SiO₂/Al₀.₂₅Ga₀.₇₅N (polar faces), mean line of the regular Ga atoms inside the Al0.25Ga0.75N in a stack | r2SCAN ΔSCF on HSE06 geometries (remark: one small model of the interface) | Ga 2p core-level shift vs. GaCl₃ gas (solid BE from the Al₀.₂₅Ga₀.₇₅N VBM, gas BE from the vacuum level) -10.67 eV